Calculated properties

| Compound | System | Theory | Result |
|---|---|---|---|
| pre-reaction complex of the gas-phase protolysis TiBr₄ + (CH₃)₂NNH₂ → Ti(CH₃N(CH₃)NH)Br₃ + HBr | singlet | ωB97X-D3(BJ) | distance between the Ti and Br atoms whose bond is broken in the reaction 2.44 Å; Mayer bond order (MBO) of the Ti–Br bond cleaved during the reaction 0.97; distance between the H and N atoms whose bond is broken in the reaction 1.01 Å; Mayer bond order (MBO) of the H–N bond cleaved during the reaction 0.93; separation of the titanium and nitrogen atoms between which the reaction forms a bond 2.19 Å; Mayer bond order of the new Ti–N bond made by the reaction 0.84 |
| the gas-phase ligand exchange TiBr4 + Zn(C2H5)2 → Ti(C2H5)Br3 + Zn(C2H5)Br | - | ωB97X-D3(BJ) | Ti–Br bond distance (reacting bond, first reactant) 2.30 Å; Mayer bond order of the first reactant's reacting titanium–bromine bond 1.24; Hirshfeld charge of Ti in the first reactant 0.30 e; reacting Zn-C bond distance in reactant 2 1.96 Å; Zn-C Mayer BO (reacting bond, reactant 2) 0.97; Hirshfeld charge on Zn in the second reactant 0.48 e |
| reaction intermediate for the protolytic cleavage TiBr₄ + N₂H₄ → Ti(NH₂NH)Br₃ + HBr (gas phase) | singlet, whose only reacting bonds are the old H-N and the new Ti-N | ωB97X-D3(BJ) | distance between the Ti and Br atoms whose bond is broken in the reaction 4.22 Å; Mayer bond order (MBO) of the Ti–Br bond cleaved during the reaction 0.04; distance between the H and N atoms whose bond is broken in the reaction 1.08 Å; Mayer bond order (MBO) of the H–N bond cleaved during the reaction 0.78; separation of the titanium and nitrogen atoms between which the reaction forms a bond 2.05 Å; Mayer bond order of the new Ti–N bond made by the reaction 1.29 |
| TiHBr₃···AlH₂Br product complex formed by gas-phase ligand exchange between TiBr₄ and AlH₃ | singlet | ωB97X-D3(BJ) | distance between the Ti and Br atoms whose bond is broken in the reaction 4.09 Å; Mayer bond order (MBO) of the Ti–Br bond cleaved during the reaction 0.03; distance between the Al and H atoms whose bond is broken in the reaction 3.32 Å; Mayer bond order (MBO) of the Al–H bond cleaved during the reaction 0.00; separation of the titanium and hydrogen atoms between which the reaction forms a bond 1.63 Å; Mayer bond order of the new Ti–H bond made by the reaction 0.92 |
| gas-phase protolytic ligand exchange between TiBr₄ and HN(CH₃)₂ forming Ti(N(CH₃)₂)Br₃ and HBr | - | ωB97X-D3(BJ) | Ti–Br bond distance (reacting bond, first reactant) 2.30 Å; Mayer bond order of the first reactant's reacting titanium–bromine bond 1.24; Hirshfeld charge of Ti in the first reactant 0.30 e; reacting H-N bond distance in reactant 2 1.01 Å; H-N Mayer BO (reacting bond, reactant 2) 0.98 |
| TiBr₄ + CH₃OH → Ti(CH₃O)Br₃ + HBr TS (protolysis, gas phase) | singlet path | ωB97X-D3(BJ) | breaking Ti–Br bond length 2.88 Å; breaking-bond Ti-Br MBO 0.46; breaking H–O bond length 1.32 Å; breaking-bond H-O MBO 0.27; incipient Ti–O bond distance 1.86 Å; MBO of the forming Ti–O bond 0.77 |
| transition state of the gas-phase ligand exchange TiBr4 + SiH3N(CH3)2 → Ti(N(CH3)2)Br3 + SiH3Br | singlet path | ωB97X-D3(BJ) | breaking Ti–Br bond length 2.61 Å; breaking-bond Ti-Br MBO 0.60; breaking Si–N bond length 2.04 Å; breaking-bond Si-N MBO 0.56; incipient Ti–N bond distance 2.03 Å; MBO of the forming Ti–N bond 0.73 |
| insertion channel of the gas-phase SiH₂ + TiBr₄ reaction leading to Ti(SiH₂Br)Br₃ | - | ωB97X-D3(BJ) | r(Ti···Br) in the product (cleaved bond) 3.78 Å; Mayer bond index for the cleaved Ti-Br bond in the product 0.06; product Ti-Si bond length (bond formed by the reaction) 2.49 Å; MBO of the newly formed Ti–Si bond in the product 0.94; product Si-Br bond length (bond formed by the reaction) 2.22 Å; MBO of the newly formed Si–Br bond in the product 1.11 |
| gaseous TiBr3⁺ | singlet, cation of: titanium tribromide | ωB97X-D3(BJ) | distance from central Ti to ligand Br 2.238 Å; Br–Ti–Br valence angle 112 ° |